First-principles data

compound; space group; functional; result
MnGaRuO6; P42nm; r2SCAN; "D_calc 5.98 g cm⁻³; energy above the lowest-energy combination of other phases 8 meV/atom; cohesive energy per atom 4.91 eV/atom"
B1 C6; R-3m, rhombohedral; r2SCAN; "D_calc 3.33 g cm⁻³; energy above the lowest-energy combination of other phases 246 meV/atom; cohesive energy per atom 7.19 eV/atom; D(EF) 0.11 per eV per atom"
hafnium niobium rhodium boride HfNbRh4B4; P1, triclinic; r2SCAN; "D_calc 10.45 g cm⁻³; energy above the lowest-energy combination of other phases 32 meV/atom; cohesive energy per atom 6.64 eV/atom; D(EF) 0.35 per eV per atom"
potassium thallium telluride KTlTe; P6_3/mmc, hexagonal; r2SCAN; "D_calc 5.75 g cm⁻³; energy above the lowest-energy combination of other phases 39 meV/atom; cohesive energy per atom 2.50 eV/atom"